Simulation summary

Formula & Space group & experiment & Functional & Result \\
\hline
Cs2Hg2GeI4 & I4/mmm & - & r2SCAN+rVV10 & computed E_gap 0.31 eV \\
YZr2Cu & P4mm & - & DFT-r2SCAN & optical dielectric constant (real part, 633 nm) -7.4; ε″(633 nm) 20 \\
V6PdGa & Pm-3 & - & DFT-r2SCAN & unscreened free-carrier plasma energy ħω_p 2.23 eV; lowest plasmon energy 17.77 eV; localised surface plasmon Q factor (−ε1/ε2) for 633 nm light 0.15; solar absorptivity of the opaque material 36 %; visible light transmittance of a 10 nm film 15 %; interband ε2 averaged over 800–2500 nm 59 \\
SrZrPt & P4/nmm & - & DFT-r2SCAN & Drude plasma energy ħΩ_p 3.60 eV; √⟨v_F²⟩ 4.22 ×10⁵ m/s; ρλ 16.9 ×10⁻¹⁶ Ω m²; minimum plasma frequency 1.38 eV; largest intraband plasma frequency 4.30 eV; figure of merit ρλ along the optimal transport axis 11.8 ×10⁻¹⁶ Ω m² \\
Cu6ZnSi & P-6m2 & - & DFT-r2SCAN & C_abs/V of a small sphere in water (400–700 nm) 23 μm²/μm³; C_abs/V of a small sphere in water (700–1350 nm) 2.1 μm²/μm³ \\
MnNi3 & Pmmm & MnNi3 (Cu3Au type, Pm-3m): saturation moment per atom = 1.1 μB (0 K, ordered state) & DFT-r2SCAN & magnetization M 1.40 μB per atom \\
C10H4O9Sr2 & C2/c & - & r2SCAN+rVV10 & G-modulus 22.9 GPa; modulus of elasticity 60.7 GPa; ν 0.33; calculated density 2.80 g/cm3; bulk modulus under hydrostatic loading 49.1 GPa; universal anisotropy index A^U 2.2 \\
In3Sb & Pmmm & - & r2SCAN+rVV10 & Fermi-level DOS projected onto In 5s orbitals (per eV per In atom) 0.11; Fermi-level DOS projected onto In 5p orbitals (per eV per In atom) 0.25; Fermi-level DOS projected onto Sb 5s orbitals (per eV per Sb atom) 0.049; Fermi-level DOS projected onto Sb 5p orbitals (per eV per Sb atom) 0.38 \\
Sc2ZrGa9 & P4/mmm & - & DFT-r2SCAN & CIELAB lightness L* 84; colour parameter a* -1; CIELAB b* -2; C* 2 \\
Pd6PtAu5 & Immm & - & DFT-r2SCAN & DOS at the Fermi level 0.91 per eV per atom \\
NpCm2O6 & P-3m1 & - & DFT-r2SCAN & in-plane (ab) electron effective mass 7.3 m₀ \\
SrMnTaO5 & C2/c & - & DFT-HSE06 & computed E_gap 2.89 eV \\